Computed values

When tetragonal (P42/nmc) HfO2 with Si on 6.25% of the cation sites (clamped to the polar phase's (111) plane at +3% biaxial strain, in its own lowest orientation, one quasi-random Hf30Si2O64 cell) is calculated with LDA (remark: not checked against measurements; the tetragonal cell is distorted, and is tetragonal only on average), the average high-frequency dielectric constant ε∞ is 5.00.

We ran r²SCAN on polar orthorhombic (Pca21) HfO2 with Gd on 12.5% of the cation sites, Ge on 6.25% of the cation sites and compensating vacancies on 3.12% of the O sites (stress-free, one quasi-random Hf26Gd4Ge2O62 cell) (remark: not checked against measurements) and found that its average high-frequency dielectric constant ε∞ is 4.55.

We ran HSE06 on tetragonal (P42/nmc) HfO2 with Y on 12.5% of the cation sites and compensating vacancies on 3.12% of the O sites, with the dopants clustered on neighbouring sites (fully relaxed Hf28Y4O62 supercell) (remark: not checked against measurements; the tetragonal cell is distorted, and is tetragonal only on average; the cell is held, and may deform if free) and found that its average high-frequency dielectric constant ε∞ is 4.32.

We ran HSE06 on polar orthorhombic (Pca21) Hf0.5Zr0.5O2 with Zn on 9.38% of the cation sites and compensating vacancies on 4.69% of the O sites (0 GPa, Zr15Hf14Zn3O61 quasirandom supercell, single configuration) (remark: not checked against measurements) and found that its average high-frequency dielectric constant ε∞ is 4.44.

When P21/c ZrO2 with 12.5% of the cations replaced by B, charge-balanced by O vacancies at 3.12% site concentration (0 GPa, Zr28B4O62 quasirandom supercell, single configuration) is calculated with LDA (remark: not checked against measurements), the average high-frequency dielectric constant ε∞ is 4.92.

We ran PBEsol on polar orthorhombic (Pca21) HfO2 with Fe on 12.5% of the cation sites and compensating vacancies on 3.12% of the O sites (0 GPa, Hf28Fe4O62 quasirandom supercell, single configuration) (remark: not checked against measurements; the gap is narrow, which makes responses unsure) and found that its average high-frequency dielectric constant ε∞ is 5.44.

We ran HSE06 on HfO2:(Al,Nb) in the polar Pca2₁ phase, on 6.25% and 6.25% of cation sites respectively (0 GPa, Hf28Al2Nb2O64 quasirandom supercell, single configuration) (remark: not checked against measurements) and found that its average high-frequency dielectric constant ε∞ is 4.44.

When P21/c HfO2 with 6.25% of the cations replaced by Yb, charge-balanced by O vacancies at 1.56% site concentration (0 GPa, Hf30Yb2O63 quasirandom supercell, single configuration) is calculated with HSE06 (remark: not checked against measurements), the average high-frequency dielectric constant ε∞ is 4.21.

We ran HSE06 on tetragonal (P42/nmc) Hf0.5Zr0.5O2 with Sc on 6.25% of the cation sites, compensating vacancies on 1.56% of the O sites and uncompensated vacancies on 3.12% of the O sites (stress-free, one quasi-random Hf15Zr15Sc2O61 cell) (remark: not checked against measurements; the tetragonal cell is distorted, and is tetragonal only on average) and found that its average high-frequency dielectric constant ε∞ is 4.87.

We ran r2SCAN+rVV10 on t-phase (P42/nmc) HfO2 with an uncompensated O-vacancy concentration of 3.12% of O sites (epitaxially constrained to the polar phase's -2% biaxially strained (001) plane, in its own most stable orientation, Hf32O62 cell) (remark: not checked against measurements) and found that its average high-frequency dielectric constant ε∞ is 5.11.

When tetragonal P42/nmc ZrO2 with Mg substituting 3.12% of the cation sites and charge-compensating vacancies on 1.56% of the O sites (polar-phase (111) in-plane lattice, ε∥ = +2%, this phase in its lowest-energy epitaxial orientation, single quasirandom Zr31MgO63 supercell) is calculated with r²SCAN (remark: not checked against measurements; the tetragonal cell is distorted, and is tetragonal only on average), the average high-frequency dielectric constant ε∞ is 4.95.

We ran PBEsol on P21/c ZrO2 with 9.38% of the cations replaced by Mg, charge-balanced by O vacancies at 4.69% site concentration (0 GPa, Zr29Mg3O61 quasirandom supercell, single configuration) (remark: not checked against measurements) and found that its average high-frequency dielectric constant ε∞ is 5.03.